First-principles data

Ba8FeNb6O24 (space group C2/m, No. 12) was studied in r2SCAN+U, where its nearest-neighbour bond length d(Nb–O) equals 1.84 Å, its nearest-neighbour bond length d(Fe–O) equals 2.13 Å and its nearest-neighbour bond length d(Ba–O) equals 2.71 Å. ZrTa14W (space group Cmmm) was studied in r2SCAN meta-GGA, where its total DOS at the Fermi energy calculated with SOC equals 1.29 per eV per atom and its cohesive energy including spin-orbit coupling equals 7.37 eV atom⁻¹.